DFT results

[HSE] SrIrNiZn, (11-20) film, about 8 Å thick, with Ru for the outermost Ir: total magnetic moment per atom = 0.35 μB per atom
[MS-B86bl] NaCl-type gadolinium monobismuthide: total magnetic moment per atom = 3.50 μB per atom
[r²SCAN] MgCoCuO3 [Pmn21] (remark: doubtful): total magnetic moment per atom = 0.66 μB per atom
[HSE] VCaRbI5Cl [P1]: total magnetic moment per atom = 0.22 μB per atom
[DFT-LDA] Fe3Al, (10-10) film, about 9 Å thick ({10-10} on the underlying hexagonal axes): total magnetic moment per atom = 1.27 μB per atom
[BEEF-vdW] Pt6Fe7 [R-3m]: total magnetic moment per atom = 1.61 μB per atom
[r²SCAN] CuNiPd(110) surface [I4mm], 3.7 Å film: total magnetic moment per atom = 0.41 μB per atom
[WC] MnCu2SiS4(100) surface [I-42m], 7.9 Å film: total magnetic moment per atom = 0.54 μB per atom
[HSE] Fe2Pt2Pd5 [C2/m], (010) surface, 7.6 Å film (remark: doubtful: the cells may be in different spin or electronic states, so their differences needn't come from the stated change): total magnetic moment per atom = 1.04 μB per atom
[r²SCAN] CoRh4(110) surface [I4/m], 12.5 Å film: total magnetic moment per atom = 0.92 μB per atom
[DFT-LDA] Co2Ni7 [P-31m]: total magnetic moment per atom = 0.84 μB per atom
[r²SCAN] AlFe2, (0001) film, about 10 Å thick ({111} on the underlying cubic axes), with Cr for the outermost Fe: total magnetic moment per atom = 1.81 μB per atom
[r2SCAN-L] Al3Fe4 [I4/mmm]: total magnetic moment per atom = 1.25 μB per atom
[rVV10] VTe4 [P4/nbm]: total magnetic moment per atom = 0.23 μB per atom
[HSE] Cu3MnN [Pm-3m]: total magnetic moment per atom = 1.06 μB per atom
[DFT-LDA] Ni3V2 [Cmcm]: total magnetic moment per atom = 0.00 μB per atom